4-cation-layer rutile (P42/mnm) SnO₂(110) slab in vacuum, 2×1 cell, with 1 × (O replaced by 2 Cl) on each face per 43 Å² cell | r2SCAN+rVV10 (remark: not checked against measurements) | surface energy σ (mean of both faces, relative to the crystal and free HCl and H2O at 0 K) 0.6 J m-2 | energy relative to the bulk rutile (P42/mnm) phase and free HCl and H₂O at 0 K 212.2 meV per cation | total-energy change per oxygen atom of the bare film replaced by 2 Cl, with uptake of HCl and release of H₂O (exothermic if negative) -2.369 eV | absolute vacuum-level difference between the two surfaces 0.00 eV | ΔIP vs. bare film (bulk VBM reference, mean of both surfaces) 0.35 eV
isolated TiO₂(101) slab of 4 cation layers cleaved from bulk anatase (I41/amd), 2×1 cell, with 1 × (3 O replaced by 2 N) on each face per 39 Å² cell | one-shot HSE06 on r2SCAN+rVV10 orbitals and geometries (remark: not checked against measurements) | surface energy σ (mean of both faces, relative to the crystal and free NH3 and H2O at 0 K) 2.5 J m-2 | net energy cost per swap of 3 O in the bare film for 2 N, supplied by NH₃ with loss of H₂O (negative if downhill) 4.693 eV | ΔIP vs. bare film (bulk VBM reference, mean of both surfaces) -0.96 eV
substrate-free Hf₀.₅Zr₀.₅O₂ film 8 cation layers thick, cut parallel to the (112) plane of the tetragonal P42/nmc crystal, indexed on a 3.6 × 3.6 × 5.2 Å cell, Hf and Zr in alternate planes, with 1 × (O replaced by 2 F) on each face per 37 Å² cell | one-shot HSE06 on r2SCAN+rVV10 orbitals and geometries (remark: not checked against measurements; it may have no barrier to the lower form; only metastable) | surface energy σ (mean of both faces, relative to the crystal and free HF and H2O at 0 K) 0.2 J m-2 | energy with respect to the bulk monoclinic (P21/c) phase and isolated HF and H₂O molecules at 0 K 183.8 meV per cation